DFT results

compound; method; remark; result
cyclo[CH(SiH₃)CHCHCHCH]* → cyclo[CH(SiH₂)CHCHCHCH]* + H* on Si-terminated tetragonal MoSi₂(112); harmonic transition-state theory on optB88-vdW//rev-vdW-DF2; the same calculation in rev-vdW-DF2 missed its lab check on barriers; "log10 k_fwd (s⁻¹) at 200 °C -0.4; log10 k_fwd (s⁻¹) at 300 °C 1.7; log10 k_fwd (s⁻¹) at 400 °C 3.2; log10 of the reaction probability per gas-surface collision at 300 °C -1.9"
HF* dissociation to F* and H* on the Rh(111) surface; harmonic transition-state theory on optB88-vdW//rev-vdW-DF2; the same calculation in rev-vdW-DF2 missed its lab check on barriers; "log10 k_fwd (s⁻¹) at 200 °C 7.0; log10 k_fwd (s⁻¹) at 300 °C 7.8; log10 k_fwd (s⁻¹) at 400 °C 8.4; log10 of the reverse rate coefficient in s⁻¹ per surface site at 300 °C, for unit coverages of the reacting species 7.3; log10 of the reaction probability per gas-surface collision at 300 °C -3.9"